DFT results

When an O atom (bonded to 1 In, 2 Ga and 1 Zn; 2.93 Å from the defect) at an O vacancy holding two H (charge 0; as two H on metals; the missing O was bonded to 1 In and 2 Ga; nearest metals Ga at 1.6 Å, In at 2.2 Å, Ga at 2.5 Å, Zn at 2.9 Å and Ga at 3.6 Å) in a-InGaZnO4 (low density, 5.53 g/cc) is calculated with LAK on r²SCAN geometries (remark: such values missed their lab check; a learned potential made the glass), the oxygen-17 quadrupolar coupling C_Q is 2.28 MHz.